Simulation summary

crystal & space group & system & theory & electron affinity [eV] \\
\hline
Ag1 K2 Se4 V1 & Fddd & (100) face, 5.9 Å film & r2SCAN meta-GGA & 3.76 \\
BiIn3S6 & P21/m & (010) surface, 3.9 Å film & DFT-LDA & 4.43 \\
Sb1 Si1 V1 & P4/nmm & (100) face, 3.5 Å film & r2SCAN meta-GGA & 4.51 \\
Ba2 Bi1 K1 O5 & Immm & (010) face, 12.9 Å film & HSE06 hybrid DFT & 3.17 \\
O4 Sc1 Y1 & Cm & (010) face, 5.3 Å film & vdW-DF3-opt1 & 1.96 \\
Cd1 Cl1 I1 & P2$_{1}$/m & nanosheet, 2 layers & DFT-LDA & 4.18 \\
Ba2CdBi2 & Cmc21 & (100) surface, 10.0 Å film & DFT (PBEsol) & 3.19 \\
ZrP2O6F2 & P-3m1 & sheet, 3 layers & r2SCAN-L & 3.48 \\